{"compound": "gas-phase proton-transfer reaction GeCl4 + H2O2 → GeCl3OOH + HCl", "method": "ωB97M-V//ωB97X-D3(BJ)", "remark": "this method missed its lab check on activation energies", "enthalpic barrier at 298 K from infinitely separated reactants along the singlet reaction path [kJ/mol]": 92.5}
{"compound": "oxidative addition RhH(PF3)3(g) + H2O(g) → RhH2(OH)(PF3)3(g)", "method": "ωB97M-V//ωB97X-D3(BJ)", "remark": "this method missed its lab check on activation energies", "enthalpic barrier at 298 K from infinitely separated reactants along the singlet reaction path [kJ/mol]": 133.7}
{"compound": "oxidative addition RhCl3(g) + PH3(g) → RhH(PH2)Cl3(g)", "method": "PW6B95-D3(BJ)//ωB97X-D3(BJ)", "remark": "the same calculation in ωB97M-V missed its lab check on activation energies; a ground state's spin is unsure; spin-contaminated; a lower saddle may exist", "enthalpic barrier at 298 K from infinitely separated reactants along the singlet reaction path [kJ/mol]": -28.4}
{"compound": "the gas-phase reaction Hf(N(CH3)2)3Cp + HOSiH2OSiH2OH → Hf(OSiH2OSiH2OH)(N(CH3)2)2Cp + HN(CH3)2", "system": "path: direct proton transfer from the second OH; second reactant: a molecular model of a pair of neighbouring silanols; surface modeled: silica", "method": "PBE0-D3(BJ)//ωB97X-D3(BJ)", "remark": "not checked against measurements", "enthalpic barrier at 298 K from infinitely separated reactants along the singlet reaction path [kJ/mol]": -56.6}
{"compound": "the gas-phase protolysis Al(CH3)2Cl + PH3 → Al(CH3)(PH2)Cl + CH4", "method": "CCSD(T)//ωB97X-D3(BJ)", "remark": "the same calculation in ωB97M-V missed its lab check on activation energies", "enthalpic barrier at 298 K from infinitely separated reactants along the singlet reaction path [kJ/mol]": 102.7}
{"compound": "gas-phase abstraction Rh(MeCp)(chd) + CH3 → Rh(cyclo[CH2CHCHCHCHCH])(MeCp) + CH4", "system": "chd: 1,3-cyclohexadiene", "method": "r²SCAN-D4//ωB97X-D3(BJ)", "remark": "the same calculation in ωB97M-V missed its lab check on activation energies", "enthalpy barrier at 298 K with respect to the free reactants on the doublet potential energy surface [kJ/mol]": 11.8}
{"compound": "gas-phase proton-transfer reaction SnH3(CH3) + H2 → SnH4 + CH4", "method": "r²SCAN-D4//ωB97X-D3(BJ)", "remark": "the same calculation in ωB97M-V missed its lab check on activation energies", "enthalpic barrier at 298 K from infinitely separated reactants along the singlet reaction path [kJ/mol]": 269.4}
{"compound": "gas-phase abstraction pathway from SiH(CH3)3 + CH3 to SiH(CH2)(CH3)2 + CH4", "method": "PW6B95-D3(BJ)//ωB97X-D3(BJ)", "remark": "the same calculation in ωB97M-V missed its lab check on activation energies", "enthalpy barrier at 298 K with respect to the free reactants on the doublet potential energy surface [kJ/mol]": 41.0}
{"compound": "ligand redistribution Ni(CH2CHCH2)2(g) + GeH4(g) → NiH(CH2CHCH2)(g) + GeH3CH2CHCH2(g)", "method": "r²SCAN-D4//ωB97X-D3(BJ)", "remark": "not checked against measurements; the saddle lies below the separated products", "enthalpic barrier at 298 K from infinitely separated reactants along the singlet reaction path [kJ/mol]": 62.8}
{"compound": "the gas-phase protolysis TaH(CH3)2Cl2 + H2 → TaH2(CH3)Cl2 + CH4", "method": "PW6B95-D3(BJ)//ωB97X-D3(BJ)", "remark": "the same calculation in ωB97M-V missed its lab check on activation energies", "enthalpic barrier at 298 K from infinitely separated reactants along the singlet reaction path [kJ/mol]": 89.7}
{"compound": "the gas-phase protolysis SiF3OH + H2O → SiF2(OH)2 + HF", "method": "ωB97M-V//ωB97X-D3(BJ)", "remark": "this method missed its lab check on activation energies", "enthalpic barrier at 298 K from infinitely separated reactants along the singlet reaction path [kJ/mol]": 86.5}
{"compound": "ligand redistribution ReF6(g) + Zn(C2H5)2(g) → Re(C2H5)F5(g) + Zn(C2H5)F(g)", "method": "PBE0-D3(BJ)//ωB97X-D3(BJ)", "remark": "not checked against measurements; strong spin-orbit coupling is left out", "enthalpy barrier at 298 K with respect to the free reactants on the doublet potential energy surface [kJ/mol]": 37.8}
{"compound": "vapor-phase protolysis VOCl3 + (CH3)3CNH2 -> VO((CH3)3CNH)Cl2 + HCl", "method": "PBE0-D3(BJ)//ωB97X-D3(BJ)", "remark": "the same calculation in ωB97M-V missed its lab check on activation energies", "enthalpic barrier at 298 K from infinitely separated reactants along the singlet reaction path [kJ/mol]": 32.5}
{"compound": "gas-phase ligand exchange MoH2(EtCp)2 + Zn(C2H5)2 → MoH(C2H5)(EtCp)2 + ZnH(C2H5)", "method": "ωB97M-V//ωB97X-D3(BJ)", "remark": "not checked against measurements", "enthalpic barrier at 298 K from infinitely separated reactants along the singlet reaction path [kJ/mol]": 186.8}
{"compound": "Ir(hfac)(CO)2 + Al(CH3)3 → Ir(CH3)(CO)2 + Al(hfac)(CH3)2 (gas phase)", "system": "hfac: hexafluoroacetylacetonate", "method": "PBE0-D3(BJ)//ωB97X-D3(BJ)", "remark": "not checked against measurements", "enthalpic barrier at 298 K from infinitely separated reactants along the singlet reaction path [kJ/mol]": 9.9}
{"compound": "gas-phase protolysis Ru(CH3)Cp(CO)2 + CH3OH → Ru(CH3O)(CH3)(CO)2 + CpH", "method": "PW6B95-D3(BJ)//ωB97X-D3(BJ)", "remark": "the same calculation in ωB97M-V missed its lab check on activation energies; the saddle lies below the separated products", "enthalpic barrier at 298 K from infinitely separated reactants along the singlet reaction path [kJ/mol]": 132.3}